Relaxed structures from a DFT study of Ca on Al's site next to F on O's site in Al2O3 (R-3c)

They can include metastable forms, forms that only their symmetry keeps from distorting, and reference structures, such as a clean host or a free molecule. Many lattices were held, and may come from another functional. Learned potentials proposed many of the starting structures, and made any amorphous part.

A supercell with the defect (75 Al, 1 Ca, 1 F and 113 O atoms, charge +1, net moment 1 μB), relaxed in HSE06:
190
Lattice="4.7596 10.9917 -4.3321 7.1393 -9.6178 -4.3321 -11.8989 -1.374 -4.3321" pbc="T T T"
Al -0.011 0.005 -11.076
Al -0.078 -2.742 -10.646
Al -2.386 1.381 -10.585
Al 2.374 1.372 -10.588
O 1.61 -2.813 -9.841
O -0.737 -1.264 -9.757
O -3.298 -0.013 -9.772
O 1.462 -0.016 -9.751
O -0.724 1.258 -9.754
O 4.028 1.257 -9.75
O -3.108 2.869 -9.758
O -0.918 4.123 -9.751
O -3.095 5.405 -9.779
O -3.109 -5.385 -9.737
O -0.971 -4.095 -9.744
O -3.127 -2.853 -9.743
O 4.021 -1.272 -9.742
O 6.21 -0.009 -9.737
O 1.656 2.86 -9.748
Al -4.764 -5.497 -8.896
Al -0.092 -5.434 -8.853
Al -2.385 -1.365 -8.908
Al 7.142 -1.379 -8.899
Al 2.405 -1.317 -8.853
Al -4.76 2.745 -8.858
Al 0.001 2.747 -8.906
Al 4.756 2.747 -8.904
Al -2.383 6.874 -8.917
Al -4.764 -8.238 -8.413
Al -2.414 -4.093 -8.421
Al -4.745 0.008 -8.433
Al -0.006 -0.001 -8.427
Al 4.777 0.006 -8.415
Al 9.508 0.003 -8.421
Al -2.377 4.128 -8.441
Al 2.377 4.121 -8.418
Al -4.766 8.267 -8.445
Al 2.429 -4.113 -8.311
O 0.789 -6.772 -7.707
O -6.312 2.708 -7.663
O -4.034 4.109 -7.675
O -3.837 -9.617 -7.58
O -6.412 -8.355 -7.583
O -1.673 -8.345 -7.576
O -4.029 -6.755 -7.575
O -6.216 -5.495 -7.587
O -1.46 -5.49 -7.58
O 3.297 -5.54 -7.62
O -4.038 -4.233 -7.575
O 5.488 -4.235 -7.583
O -6.409 -2.629 -7.575
O -1.654 -2.636 -7.576
O 3.113 -2.621 -7.579
O 7.858 -2.634 -7.576
O -3.84 -1.379 -7.581
O 0.934 -1.378 -7.588
O 5.679 -1.375 -7.575
O 10.419 -1.377 -7.59
O -6.411 -0.101 -7.567
O -1.645 -0.122 -7.585
O 3.123 -0.107 -7.572
O 7.859 -0.111 -7.585
O -3.984 1.453 -7.636
O 0.743 1.477 -7.6
O 5.493 1.49 -7.588
O 10.245 1.485 -7.588
O -1.439 2.749 -7.595
O 3.308 2.746 -7.596
O 8.062 2.748 -7.592
O 0.736 4.006 -7.585
O 5.488 4.008 -7.599
O -6.433 5.622 -7.619
O -1.652 5.611 -7.578
O 3.111 5.606 -7.595
O -3.827 6.915 -7.601
O 0.926 6.852 -7.578
O -6.419 8.137 -7.592
O -1.649 8.127 -7.573
O -4.031 9.742 -7.589
O 0.726 -4.217 -7.519
Al -7.25 1.369 -6.874
Al -4.742 5.559 -6.857
Al -2.37 1.378 -6.755
Al 4.761 5.49 -6.752
Al -7.142 -6.869 -6.742
Al -2.393 -6.862 -6.722
Al 2.391 -6.898 -6.731
Al 9.493 -2.75 -6.74
Al -4.759 -2.747 -6.734
Al -0.009 -2.728 -6.718
Al 4.78 -2.749 -6.723
Al 2.383 1.384 -6.747
Al 7.141 1.382 -6.737
Al 0.005 5.481 -6.738
Al -2.388 9.603 -6.731
Al -4.763 -5.5 -6.255
Al -7.137 -1.372 -6.254
Al -2.381 -1.376 -6.264
Al 7.131 -1.361 -6.252
Al -0.002 2.728 -6.263
Al -9.53 2.767 -6.269
Al 4.767 2.753 -6.259
Al -2.367 6.862 -6.253
Al 2.379 6.869 -6.259
Al 7.14 6.859 -6.259
Al 2.372 -9.63 -6.22
Al 0.002 -5.466 -6.22
Al 4.786 -5.514 -6.244
Al 2.386 -1.374 -6.228
Ca -4.795 2.839 -5.996
O 4.029 -9.728 -5.419
O 1.646 -8.132 -5.434
O 6.424 -8.134 -5.404
O -0.904 -6.87 -5.443
O 3.837 -6.88 -5.425
O -3.104 -5.609 -5.418
O 1.657 -5.618 -5.433
O 6.422 -5.605 -5.398
O -5.487 -4.018 -5.411
O -0.735 -4.006 -5.399
O 4.029 -4.021 -5.437
O -3.303 -2.752 -5.409
O -8.061 -2.736 -5.422
O 1.463 -2.747 -5.41
O 6.217 -2.748 -5.412
O -10.251 -1.486 -5.419
O -5.485 -1.509 -5.396
O -0.727 -1.499 -5.415
O 4.037 -1.491 -5.412
O -7.889 0.131 -5.428
O -3.111 0.099 -5.41
O 1.666 0.101 -5.413
O 6.405 0.116 -5.41
F -5.728 1.076 -5.352
O -0.85 1.314 -5.429
O -10.429 1.387 -5.413
O 3.84 1.379 -5.414
O -7.786 2.626 -5.444
O -2.835 2.614 -5.366
O 1.648 2.627 -5.431
O 6.414 2.634 -5.427
O -0.685 4.244 -5.414
O 3.999 4.235 -5.448
O -5.648 4.689 -5.36
O -3.318 5.491 -5.412
O 1.463 5.506 -5.415
O 6.204 5.488 -5.433
O -0.727 6.758 -5.409
O 4.024 6.759 -5.43
O 1.652 8.354 -5.409
O 6.416 8.358 -5.426
O 3.837 9.618 -5.417
Al 4.767 -8.246 -4.569
Al -2.38 -4.125 -4.567
Al 2.387 -4.125 -4.571
Al -9.545 -0.004 -4.581
Al 0.017 -0.027 -4.573
Al 4.761 0.002 -4.573
Al -2.306 4.131 -4.566
Al 2.36 4.12 -4.598
Al 4.76 8.239 -4.604
Al -4.67 -0.143 -4.479
Al 2.384 -6.872 -4.085
Al -4.766 -2.802 -4.085
Al -0.001 -2.757 -4.081
Al 4.764 -2.746 -4.082
Al -2.311 1.382 -4.094
Al 2.357 1.356 -4.114
Al 0.013 5.504 -4.092
Al 4.739 5.49 -4.127
Al -7.21 1.329 -4.049
O 3.11 -5.383 -3.264
O 0.926 -4.128 -3.258
O 3.111 -2.86 -3.26
O 0.733 -1.269 -3.251
O 3.304 0.007 -3.253
O -4.03 1.246 -3.291
O 3.041 2.858 -3.278
O -1.652 -2.863 -3.244
O -4.027 -1.31 -3.216
O -6.217 -0.015 -3.234
O -1.452 -0.011 -3.243
O 0.733 1.253 -3.24
O -1.616 2.863 -3.201
O 0.918 4.131 -3.245
O 3.098 5.384 -3.246
Al -2.365 -1.384 -2.392
Al 2.387 -1.379 -2.418
Al 0.022 2.745 -2.393
Al -0.001 0.002 -1.928
